Simulation summary

According to r2SCAN+U, trigonal LiMnScCl6 (space group P-31c) has an atomic volume of 21.8 Å³ per atom. At the r2SCAN meta-GGA level, ScMnGa5 (space group P4/mmm) shows a Mn quadrupolar coupling magnitude of 4.59 MHz and a highest nuclear quadrupole resonance frequency of manganese of 1.38 MHz. At the HSE06 hybrid DFT level, monoclinic Sc2VO5 (space group C2) shows a computed direct band gap of 2.17 eV. According to r2SCAN+rVV10, monoclinic K3Ce2USe6 (space group C2/m) has an absolute difference between majority- and minority-spin VBM energies of 2.09 eV and an onset of opposite-spin states above the bottom of the conduction band of 0.27 eV. At the r2SCAN+U level, monoclinic ZnMoF5 (space group P21/c) shows a shortest Zn–F distance of 1.91 Å and a shortest Mo–F distance of 2.03 Å. According to r2SCAN meta-GGA, the 99Ru Mössbauer spectrum of Ru2ZrSn (space group P4/mmm) has a δIS (Ru, rel. to Ru metal) of -0.52 mm/s, a quadrupole coupling eQV_zz at the Ru site of -0.26 mm/s, an electric field gradient (EFG) Vzz at ruthenium nuclei of -3.35 ×10²¹ V/m² and an asymmetry parameter η of the Ru EFG tensor of 0.67. According to r2SCAN meta-GGA, ZrTaCu2Ge4 (space group P4mm) has a 4s orbital population per Ge atom (occupied states) of 1.4, a normalized first moment of the occupied Ge 4s projected density of states about EF of -9.23 eV, a 4p orbital population per Ge atom (occupied states) of 2.9 and a normalized first moment of the occupied Ge 4p projected density of states about EF of -3.78 eV. According to r2SCAN+rVV10, rhombohedral Cs3Lu2Cl9 (space group R-3c) has an electron band mass of 3.30 m0. At the r2SCAN meta-GGA level, triclinic disodium calcium diphosphate (Na2CaP2O7) (space group P-1) shows a bulk modulus of 50 GPa. At the r2SCAN meta-GGA level, orthorhombic AgScF4 (space group Cmmm) shows a 4d orbital population per Ag atom (occupied states) of 9.9, an occupied Ag 4d band center relative to the valence band maximum of -0.79 eV, a 3d orbital population per Sc atom (occupied states) of 1.0, an occupied Sc 3d band center relative to the valence band maximum of -5.07 eV, a 2p orbital population per F atom (occupied states) of 5.6 and an occupied F 2p band center relative to the valence band maximum of -4.37 eV. At the r2SCAN+rVV10 level, tetragonal Rb2TlRuCl6 (space group I4/m) shows a 4p orbital population per Rb atom (occupied states) of 6.0, an occupied Rb 4p band center relative to the valence band maximum of -10.43 eV, a 6s orbital population per Tl atom (occupied states) of 1.9, an occupied Tl 6s band center relative to the valence band maximum of -4.14 eV, a 6p orbital population per Tl atom (occupied states) of 0.9 and a 4d orbital population per Ru atom (occupied states) of 6.6. According to r2SCAN+rVV10, trigonal NaMgNpCl6 (space group P-31c) has a m*_DOS (electrons) of 26 m0, a Nc at 300 K of 3.4e+21 cm^-3, an energy separation to the next conduction band of the same spin of 0.00 eV, a separation between the spin-up and spin-down conduction band minima of 0.84 eV, a hole DOS effective mass of 23 m0 and a hole effective density of states (Nv) at 300 K of 2.9e+21 cm^-3.